Computed values

1. inverse Heusler CoFe2Ge, substitutional nickel on the iron site (next to 4 Co and 4 Fe), substitution level 1/16: PET-OMat-S (machine-learned potential) substitution energy 0.4 eV
2. monoclinic Al4SrO7 (#15), substitutional tellurium on the aluminum site (site 1 of 2), substitution level 1/8: BEEF-vdW (remark: doubtful: it includes the strain energy of another functional's geometry) substitution energy 8.2 eV
3. half-Heusler PtTiGe (#216), substitutional selenium on the titanium site, substitution level 1/8: AM05 (remark: doubtful: it includes the strain energy of another functional's geometry) substitution energy 2.7 eV
4. monoclinic Bi2SrO4 (#12), substitutional lutetium on the strontium site, substitution level 1/4: HSE06+D3(BJ) (remark: doubtful: it includes the strain energy of another functional's geometry) substitution energy -0.4 eV
5. cubic ThCs2Cl6 (#225), substitutional barium on the cesium site, substitution level 1/8: r2SCAN+D3(BJ)-ATM substitution energy 1.1 eV
6. tetragonal GaPdCoTi (#119), substitutional germanium on the gallium site, substitution level 1/8: DFT (PBEsol) substitution energy 0.3 eV
7. tetragonal perovskite SrCsCl3, substitutional selenium on the chlorine site (2-fold site), substitution level 1/18: DFT (PBEsol) substitution energy 3.4 eV
8. trigonal Sn2PdZr6 (#157), substitutional antimony on the tin site, substitution level 1/6: DFT (r2SCAN) substitution energy -0.7 eV
9. Pt5Cu4 (P1), Zn substituting for Cu (site 1 of 4), 1 in 16: SevenNet-l3i5 (machine-learned potential) substitution energy -0.7 eV
10. rhombohedral InRuLa3 (#161), substitutional magnesium on the indium site, substitution level 1/6: PET-OMat-S (machine-learned potential) substitution energy 1.0 eV
11. K2CaSnO4 (P2/m), Cl substituting for O (next to 1 Ca and 2 Sn), 1 in 16: SevenNet-0 (machine-learned potential) substitution energy 1.4 eV
12. monoclinic Pb2SeTe (#6), substitutional arsenic on the tellurium site (site 3 of 3), substitution level 1/6: DFT (r2SCAN) (remark: doubtful) substitution energy 1.2 eV